SrRh₃As₂ [Imma] by r2SCAN meta-GGA => mean atomic volume 17.8 Å^3/atom
Ba₂Nb₅O₉ [P4/mmm] by r2SCAN meta-GGA => λ⟨ω²⟩ (r2SCAN, with any SOC correction) 363 meV², r2SCAN logarithmically averaged phonon energy ħω_log, with the spin-orbit coupling correction if any 33.3 meV, thermodynamic critical magnetic field at 0 K 0 mT
NiTeO₄ [P2₁/c], temperature: 300, mass of: Te, mass: 51.0 by Boltzmann equation in r²SCAN, with Te's mass set to 51 (remark: without scattering by spins) => κl,b (300 K, BTE, r2SCAN, mass substitution on one element) 15.51 W/(m K), κL along c at 300 K (r2SCAN BTE, mass of one atomic species changed) 21.29 W/(m K)
weberite-type Dy₃TaO₇ [C222₁] by r²SCAN0, of the electrons alone, at long wavelengths => linear birefringence 0.037, RI 1.961
CuAu₂AsSe₄ [I-4] by r2SCAN meta-GGA => hyperbolic bandwidth 0.00 eV, CIELAB chroma 10, CIELAB L* 69, a* (+ red, − green) -8, b* value 6, minimum plasma frequency over polarization directions 1.77 eV
Cd₄BeSe₅ [I-4] by r2SCAN meta-GGA => formation energy per atom -0.78 eV atom⁻¹
Na₅Pd₂Tl₅ [C2/m] by r2SCAN meta-GGA => crystallographic density Dx 7.99 g/cm3, signed distance to the hull of all other phases (positive above) 93 meV per atom, E_coh 2.13 eV atom⁻¹, electronic density of states at the Fermi level N(EF) 0.33 per eV per atom
MnFeGaO4 [Imma] by r²SCAN+U with the gap of HSE06, with independent particles => extinction coefficient k of the film at 193 nm 0.59, film n at 193 nm 2.30
Ba₄Zr₃S₁₀ [P2₁/c] by r²SCAN+rVV10 => dimensionless Fröhlich parameter α (electrons) 1.52, Fröhlich polaron binding energy for electrons 56.32 meV, phonon-renormalised electron mass (Fröhlich polaron) 0.565 m₀, ⟨ħω_LO⟩ 36 meV, static relative permittivity εs entering the polaron model 42.5
BiNiTe [Pmn21] by r²SCAN+rVV10 => bulk modulus K 85 GPa
Ta₃MoS₈ [Cm] by r²SCAN+rVV10 => mean atomic volume 19.1 Å^3/atom
AuInTe₂ [C2/c] by r²SCAN+rVV10 => shear modulus of elasticity 13 GPa, Young modulus 34 GPa
Li₃Co₃Ge₆O₁₆ [P2₁] by HSE06, on the structure from r²SCAN+U => high-frequency relative permittivity 4.04
Ni2BiTe [P-6m2] by r²SCAN+rVV10, from the optical spectrum => ωp,intra 5.11 eV
D0a MoNi₃ by DFT (PBEsol) => crystallographic density Dx 9.88 g/cm3, signed distance to the hull of all other phases (positive above) -16 meV per atom, electronic density of states at the Fermi level N(EF) 0.80 per eV per atom
InSbSe [Pm] by an independent-particle absorption spectrum (r²SCAN+rVV10, shifted to HSE06's gap) => theoretical absorption onset relative to the band gap 0.44 eV, birefringence Δn at 589 nm 0.397, real part of the complex refractive index at 589 nm 3.42
ZnTi5N6 [C2/m] by r²SCAN+DMFT at 600 K with no U on the anions => DMFT optical spectral weight below 0.5 eV relative to band theory 91 %, DMFT-calculated visible light transmission (VLT) through a 10 nm layer 71.6 %, α_sol (flat metal surface, DMFT) 46 %, absorption coefficient at a wavelength of 633 nm from dynamical mean-field theory 33.9 per μm, R(633 nm) from DMFT 43 %, theoretical paramagnetic-state gap in the dynamical mean-field theory calculation of optical properties 0.0 eV
ordered HgSe₀.₅S₀.₅ [P-4m2], (1 1 0) slab by r²SCAN+rVV10 => surface energy per unit area 0.27 J/m²
stannite Ag₂ZnSnS₄ by HSEsol => net magnetization 0.00 μB/atom
AgBiTe₂ [R-3m] by rev-vdW-DF2 => formation energy per atom -0.14 eV atom⁻¹
La2SeF4 [R-3m] by r2SCAN meta-GGA => mean atomic volume 16.8 Å^3/atom
Zr2Al3 [Fdd2], (011) surface by r2SCAN meta-GGA => surface energy per unit area 2.00 J/m²
MnSn₂ [I4/mcm] by r2SCAN meta-GGA => largest local moment 3.60 μB, spontaneous magnetization 0.00 T, magnitude of the spin polarisation P at the Fermi energy 0.00 %, min(E_non-FM) − EFM -74 meV per magnetic atom [experiment: ordered moment = 2.33 μB (tetragonal, for Mn, 4.2 K)]
ZrNi₄Zn [F-43m] by r2SCAN meta-GGA => mean atomic volume 12.6 Å^3/atom